Computed values

GGA-PBEsol run on Pd2Ag2Al (I4/mmm), (110) surface finished: electron work function = 4.58 eV
r²SCAN run on PbMg4Ti5O16(201) surface (Cm) (remark: may be polar) finished: specific surface energy = 1.13 J/m²
r2SCAN+rVV10 run on Ag16PtSn7Te16Se8 (Pm) finished: mean atomic volume = 30.3 Å^3/atom
r2SCAN+rVV10 run on Ca2AgZn(110) surface (P4/mmm) finished: specific surface energy = 0.81 J/m²
r²SCAN run on HfMoTc(211) surface (Imma) finished: specific surface energy = 2.81 J/m²
HSE run on Pb2S5 (P1) finished: calculated bandgap = 1.35 eV
r²SCAN run on Y4SnN3 (P63/mmc) finished: ρ = 6.08 g/cm³, energy above the convex hull of competing phases = 35 meV atom⁻¹, cohesive energy of the solid = 5.91 eV atom⁻¹, N(E_F) = 0.16 per eV per atom
r2SCAN+rVV10 run on PbGe3Se4 (Pm) finished: mean atomic volume = 24.8 Å^3/atom